Calculated properties

PET-OMAD-S (machine-learned potential) predicts that a neutral Se-on-S antisite defect (site 2 of 3) in a sheet of ZrHf2SeS5 (36-atom simulation cell, with respect to the elemental phases) has a formation energy E_f of 0.4 eV. AM05 predicts that a neutral Na-site vacancy (11-fold site) in Na6PBi in P-6m2 (24-atom simulation cell, with respect to the elemental phases) (remark: doubtful: it includes the strain energy of another functional's geometry) has a formation energy E_f of 0.9 eV. r2SCAN gives a neutral O vacancy in Sc2MgO4 in Fd-3m (28-atom cell, from the pure elements) (remark: doubtful: it includes the strain energy of another functional's geometry) a formation energy E_f of 7.2 eV. PBE gives a neutral Ru-site vacancy in RuScP in P-62m (27-atom simulation cell, with respect to the elemental phases) a formation energy E_f of 1.2 eV. PET-MAD-S 1.6+D3(BJ) (machine-learned potential) gives a neutral Cs-site vacancy in Pb2CsBr5 in I4/mcm (32-atom simulation cell, with respect to the elemental phases) a formation energy E_f of 4.5 eV. optB86b-vdW predicts that a neutral Se self-interstitial in SnGe5Se6 in Pm (24-atom simulation cell, with respect to the elemental phases) (remark: doubtful: it includes the strain energy of another functional's geometry) has a formation energy E_f of 2.3 eV. r2SCAN predicts that a neutral Si-site vacancy (site 7 of 8) in GeSi15 in Amm2 (Ge-rich limit, 32-atom supercell) has a formation energy E_f of 3.8 eV. PBE+D3(BJ) predicts that a neutral C-site vacancy (site 2 of 5) in C5Si in P3m1 (in-plane biaxial strain of +0.75%, (0001) orientation (pseudocubic {111}), 54-atom simulation cell, Si-rich growth conditions) (remark: doubtful: it includes the strain energy of another functional's geometry) has a formation energy E_f of 0.8 eV. PBE+D3(BJ) gives a neutral H interstitial in Ca8SrBa in P4/m (30-atom simulation cell, with respect to the elemental phases) (remark: doubtful: it includes the strain energy of another functional's geometry) a formation energy E_f of -0.7 eV. PET-OMat-S (machine-learned potential) gives a neutral Re vacancy in Cs2ReCl6 in Fm-3m (36-atom cell, from the pure elements) a formation energy E_f of 6.2 eV. PBEsol predicts that a neutral Ag-site vacancy in BiAgS2 in R-3m (28-atom simulation cell, with respect to the elemental phases) has a formation energy E_f of 0.2 eV. LDA gives a neutral Zn-site vacancy (site 1 of 3) in Zn3MgO4 in P3m1 (32-atom simulation cell, with respect to the elemental phases) (remark: doubtful: it includes the strain energy of another functional's geometry) a formation energy E_f of 6.4 eV. PBE predicts that a neutral S vacancy in Al2CS in R3m (under -2% of biaxial strain in the (0001) plane (on the ordered crystal's own axes), 28-atom cell, from the pure elements) has a formation energy E_f of 2.8 eV. PET-OMat-S (machine-learned potential) gives a neutral Si-site vacancy in CoCu2SiS4 in I-42m (32-atom simulation cell, with respect to the elemental phases) (remark: not the ground state) a formation energy E_f of 2.7 eV. SCAN gives a neutral Li interstitial in Al7Te10 in R32 (Te-rich limit, 34-atom supercell) (remark: doubtful: it includes the strain energy of another functional's geometry) a formation energy E_f of -0.4 eV. MACE-MPA-0 (machine-learned potential) gives a neutral Y-on-La antisite defect (site 2 of 3) in YLa3O6 in Cm (30-atom simulation cell, with respect to the elemental phases) a formation energy E_f of 0.0 eV. PBE+D3(BJ) predicts that a neutral Sn-on-Ti antisite defect in Sn2TiSe6 in P-3m1 (36-atom simulation cell, with respect to the elemental phases) has a formation energy E_f of 2.2 eV. LDA gives a neutral Te-on-Se antisite defect (site 1 of 3) in Nb2Se3Te in P3m1 (+1% biaxial (0001) strain, 24-atom supercell, elemental reference states) (remark: doubtful: it includes the strain energy of another functional's geometry) a formation energy E_f of 0.6 eV. r²SCAN+rVV10 predicts that a neutral Al-site vacancy in AlFe2BiO6 in R3 (40-atom simulation cell, with respect to the elemental phases) (remark: doubtful: it includes the strain energy of another functional's geometry) has a formation energy E_f of 8.9 eV. PBEsol gives a neutral S-site vacancy (next to 2 Pt and 1 S) in PdPtSe2S2 in P-1 (24-atom simulation cell, with respect to the elemental phases) (remark: doubtful: it includes the strain energy of another functional's geometry) a formation energy E_f of 3.0 eV. SevenNet-l3i5 (machine-learned potential) predicts that a neutral Ti-on-Si antisite defect (site 1 of 4) in TiHfSi4 in Amm2 (30-atom simulation cell, with respect to the elemental phases) has a formation energy E_f of -0.1 eV. PBEsol gives a neutral O-site vacancy in α-PbO in P4/nmm (-1.5% biaxial (001) strain, 32-atom supercell, O-rich conditions) (remark: doubtful: it includes the strain energy of another functional's geometry) a formation energy E_f of 3.5 eV. PBE gives a neutral Na-on-Br antisite defect in Na2ClBr in R-3m (28-atom simulation cell, with respect to the elemental phases) (remark: doubtful: it includes the strain energy of another functional's geometry) a formation energy E_f of 5.3 eV. PET-OMAD-S (machine-learned potential) gives a neutral Rh-on-Al antisite (site 3 of 5) in RhAl5 in Amm2 (36-atom cell, Rh-rich) a formation energy E_f of -2.4 eV.